| Formula | Symmetry | System | Method | Remark | Result |
|---|---|---|---|---|---|
| nickel silicide NiSi2 | Fm-3m | vacancy-mediated Cu diffusion, on the Ni sublattice, in a pair with one Ni vacancy | r2SCAN | - | net Bader charge of the Cu atom in the transition state -0.60 e; transition-state copper magnetic moment 0 μB; defect relaxation volume in the saddle-point configuration 7.3 Å^3; shortest Cu-Si interatomic distance at the saddle point 2.31 angstrom |
| bare (111) face of Cu2O | - | surface Cu atom (bonded to O, and to I of the adsorbate; 0.6 Å below the adsorbate-free surface's top heavy atom; one of 2 alike) beside reacted SiH2I2 (split into H2ISi (on Cu and O) and I (on Cu)), adsorbate coverage of 0.81 per nm² | r2SCAN on r2SCAN+rVV10 geometries | another termination may be more stable; the surface is metastable, as it has a lower form; includes a rearrangement of the slab; other products may be lower | ground-state Bader charge of Cu 0.40 e; Bader atomic charge q(Cu) in the core-hole final state, hole charge counted 0.95 e; highest minus lowest initial-state Cu 2p3/2 core-level shift (CLS) among like atoms 0.33 eV |
| adsorbate-free Cu (100) facet | - | surface Cu atom (bonded to 8 Cu, and to Si of the adsorbate; level with the adsorbate-free surface's top heavy atom) beside reacted SiCl4 (split into Cl3Si (on Cu) and Cl (on Cu)), adsorbate coverage of 0.99 per nm² | r2SCAN on r2SCAN+rVV10 geometries | other products may be lower | ground-state Bader charge of Cu -0.17 e; Bader atomic charge q(Cu) in the core-hole final state, hole charge counted 0.36 e |
| CoSi2 | Fm-3m | Cu migration by the interstitial mechanism | r2SCAN | - | net atomic charge of Cu from Bader analysis, lowest-energy state -0.89 e |